DD-PBE0 on HSE06 geometries run on w-aluminum nitride, Li-vacancy pair (Li(Al)–V(N)), charge -2, spin 1/2, about Cs symmetry, nucleus: Al with 3 N at 1.92 to 1.96 Å, 2.99 Å from the atom with the most spin, mean of 2 alike (remark: the isotropic part lacks core polarization) finished: isotropic ²⁷Al hyperfine coupling a = 86.1 MHz, axial ²⁷Al hyperfine coupling b (A∥ = a + 2b) = 13.6 MHz
r2SCAN on HSE06 geometries run on alpha-alumina, Ir atom occupying an Al lattice site (Ir(Al)), charge +1, spin 1/2, about C3 symmetry, nucleus: Al with 6 O at 1.81 to 2.07 Å, 2.72 Å from the atom with the most spin (remark: the isotropic part lacks core polarization) finished: isotropic ²⁷Al hyperfine coupling a = 5.66 MHz, axial ²⁷Al hyperfine coupling b (A∥ = a + 2b) = 1.11 MHz